DFT results

Calculations on rhombohedral GaPdNiLa (R3m, #160) with r2SCAN yield a modulus of the nickel nuclear quadrupole coupling e²Qq/h of 15.1 MHz, a highest nuclear quadrupole resonance frequency of nickel of 7.55 MHz, an electric field gradient Vzz at Pd of 12.0 ×10²¹ V/m², a η of the EFG at Pd of 0.00, a modulus of the palladium nuclear quadrupole coupling e²Qq/h of 191 MHz and a highest nuclear quadrupole resonance frequency of palladium of 57.3 MHz.